Calculated properties

According to PET-OMAD-S (machine-learned potential), LaWN2 in #12 has a bulk modulus K of 146 GPa.
At the PET-MAD-S 1.6 (machine-learned potential) level, ordered Ba0.5Sr0.375Ca0.125Te in #166 shows a bulk modulus K of 34 GPa.
According to GGA-PBEsol, Au3TaSe2S2 in #35 has a bulk modulus K of 39 GPa.
According to PET-MAD-S 1.6 (machine-learned potential), Ti2Nb3MoSi2 in C2 has a bulk modulus K of 152 GPa.
At the GGA-PBEsol level, Rh4NiPt3Ge4 in #215 shows a bulk modulus K of 204 GPa.
Experiment gives GaAs (zincblende, F-43m) a bulk modulus of 74.8 GPa. At the GGA-PBEsol level, GaAs in #136 shows a bulk modulus K of 65 GPa.
According to PET-OMAD-S (machine-learned potential), AgPdAu2Sn16 in #3 has a bulk modulus K of 59 GPa.
According to GGA-PBEsol, Ag2CuInSe4 in #121 has a bulk modulus K of 55 GPa.
At the PET-OMat-S (machine-learned potential) level, Cu2Ag4Au2Al in #8 shows a bulk modulus K of 109 GPa.
At the GGA-PBEsol level, ordered Sc0.4In0.4Ga0.2N in #12 shows a bulk modulus K of 197 GPa.
According to MACE-MPA-0 (machine-learned potential), CaPbSn2Te2S2 in #74 has a bulk modulus K of 43 GPa.
At the PET-OMAD-S (machine-learned potential) level, LuHf2In5 in #65 shows a bulk modulus K of 83 GPa.